## gas-phase reaction SiCl3(iPr-amd) → SiCl3 + iPr-amd, iPr-amd: N,N'-diisopropylacetamidinato
a collision-limit estimate on ωB97M(2)//PBE0-D3(BJ) results
remark: not checked against measurements
log10 of an upper bound on the high-pressure rate constant in s⁻¹ (200 °C): -25.8
log10 of an upper bound on the high-pressure rate constant in s⁻¹ (300 °C): -17.6
log10 of an upper bound on the high-pressure rate constant in s⁻¹ (400 °C): -11.9